Simulation summary

LAK predicts that Mg2Cd4S4TeSe [Cm] has a theoretical band gap of 1.11 eV.
PBEsol predicts that Ir3Ge2 [P-3m1, No. 164] has a theoretical band gap of 0.00 eV.
r2SCAN gives Ni4SnBiSb2 [Pmm2, No. 25] (superlattice with 2/2 periodicity) a theoretical band gap of 0.00 eV.
HSE06+D3(BJ) gives SnPbO2 [P21/m, No. 11] (superlattice with 2/2 periodicity) a theoretical band gap of 1.04 eV.